{"compound": "TaSbO4", "space_group": "Pnna", "system": "Sb migration by the vacancy mechanism, charge: 3, path: the easiest", "method": "HSE06 on a learned potential's paths", "activation barrier for hopping [eV]": 1.79}
{"compound": "bixbyite yttrium oxide", "system": "molybdenum interstitial migration, q=+2, unpaired electrons: 2", "method": "DFT (r2SCAN)", "remark": "If the spin changes on the way, to 4 unpaired electrons, the barrier in r2SCAN could be as low as 2.21 eV; If the spin changes on the way, to 4 unpaired electrons, the barrier in HSE06 could be as low as 2.28 eV", "E_mig for 3D diffusion [eV]": 2.58}
{"compound": "HfO2", "space_group": "P21/c", "system": "Ta migration by the interstitial mechanism, monoclinic, charge +5", "method": "DFT (r2SCAN)", "migration barrier along [1 0 1] [eV]": 2.44, "(0 1 0) in-plane migration barrier (upper bound) [eV]": 2.64, "Em (3D, upper bound) [eV]": 2.71}
{"compound": "ZnO", "space_group": "P63mc", "system": "Sn migration by the interstitial mechanism, wurtzite, charge +2", "method": "hybrid DFT (HSE06)", "migration barrier within the (0 0 1) plane [eV]": 1.07}
{"compound": "Hf3GeO8", "space_group": "I-42m, No. 121", "system": "V(Hf) migration, ion charge: 4, path: the easiest", "method": "HSE06 on a learned potential's paths", "activation barrier for hopping [eV]": 2.81}
{"compound": "aluminum arsenide (AlAs)", "system": "arsenic-vacancy-assisted migration of arsenic-site tellurium, q=+2", "method": "DFT (r2SCAN)", "remark": "The guest and the vacancy have formal charges of one sign, so they may repel, and be kept together only by the definition", "E_mig for 3D diffusion [eV]": 2.79, "highest solute-jump saddle-point energy Esp [eV]": 2.42}
{"compound": "α-quartz silica", "system": "argon interstitial migration, q=0", "method": "hybrid DFT (HSE06)", "migration barrier along [0 0 1] [eV]": 0.14}
{"compound": "La3Si2O8Cl", "space_group": "C2/c, No. 15", "system": "V(La) migration, ion charge: 3, path: the easiest", "method": "r²SCAN on a learned potential's paths", "activation barrier for hopping [eV]": 2.72}